compound; symmetry; system; functional; remark; ionization potential [eV]
GaMoO4F; No. 129; (100) surface, 16.9-Å-thick slab; r2SCAN meta-GGA; -; 8.35
SrAu2SiSe4; No. 23; (010) surface, 11.6-Å-thick slab; HISS; -; 6.09
Tl2ZrF6; No. 164; (10-10) surface, 5.3-Å-thick slab; HSE06 hybrid DFT; -; 8.20
cadmium oxide (CdO); No. 194; (11-20) surface, 9.6-Å-thick slab; DFT (PBEsol); -; 5.40
BaPb4Se5; No. 71; (010) surface, 9.3-Å-thick slab; DFT (PBEsol); -; 4.44
BiGaO3; Pcca; (001) surface, 14.9 Å film; vdW-DF; -; 4.79
SrSn2Se3; -; film, in (010) orientation,, slab thickness of about 11 Å, indexed in the ordered cell, Se atoms nearest the surface replaced with Te; HSE06 hybrid DFT; -; 4.75
Mg2SSe; No. 122; (110) surface, 6.1-Å-thick slab; HSE06 hybrid DFT; -; 6.57
ε-InSe; P-6m2; sheet, 2 layers; SCAN; -; 5.87
WSSe; No. 58; freestanding sheet, layer number N = 1; HSE06+D3; -; 5.73
MgBe2P2; No. 164; (11-20) surface, 12.7-Å-thick slab; HSEsol; -; 5.07
InGeS3; No. 162; freestanding sheet, layer number N = 1; r2SCAN+D3(BJ); -; 6.59
LiTlZnSe2; No. 12; (010) surface, 4.1-Å-thick slab; DFT (PBEsol); -; 5.13
BeHg3S4; No. 121; (100) surface, 5.6-Å-thick slab; r2SCAN meta-GGA; -; 6.32
lithium chloride (LiCl); No. 136; (001) surface, 11.8-Å-thick slab; r2SCAN meta-GGA; -; 7.71
Mg6S5Se; No. 12; (010) surface, 11.1-Å-thick slab; HSE12s; -; 5.72
gallium vanadate (GaVO4); No. 12; (001) surface, 12.4-Å-thick slab; r2SCAN meta-GGA; -; 7.24
Sn2InSbTe5; P21; sheet, 2 layers; rVV10; -; 4.59
BaHgAsF; No. 129; (100) surface, 6.7-Å-thick slab; HSE06 hybrid DFT; -; 3.73
InGa2P2Sb; No. 44; (010) surface, 4.1-Å-thick slab; mTASK; -; 4.19
ScBi2S4Cl; No. 12; (010) surface, 7.8-Å-thick slab; HSE06 hybrid DFT; -; 6.87
Y2CrMnO6; No. 14; (010) surface, 11.3-Å-thick slab; HSE06 hybrid DFT; not the ground state; 5.86
RbTlS; No. 156; (11-20) surface, 4.3-Å-thick slab; DFT (PBEsol); -; 3.65
Rb3CoH6; No. 225; (110) surface, 11.9-Å-thick slab; HISS+SOC; -; 4.88
Bi5SbSe2Te7; No. 8; freestanding sheet, 2-layer; HISS; doubtful; 5.56
MgZn3O4; P21/m; (010) surface, 6.0 Å film; DFT (PBEsol); doubtful: the cell isn't fully relaxed; 5.06
CoI3; No. 148; freestanding sheet, layer number N = 1; TM; -; 5.52
Y2Cu2O5; No. 12; (010) surface, 5.8-Å-thick slab; HISS; doubtful: this k-mesh is coarse for a metal; 4.71
In4GaAs2Sb3; Imm2; (010) surface, 8.9 Å film; r2SCAN meta-GGA; -; 4.76
InAlSe3; -; sheet; DFT (PBEsol); doubtful; 6.16
LiAg3Cl4; I-42m; (100) surface, 5.8 Å film; HSE06 hybrid DFT; -; 8.04
zirconium titanate (ZrTiO4); No. 113; (100) surface, 9.4-Å-thick slab; EV93; -; 6.97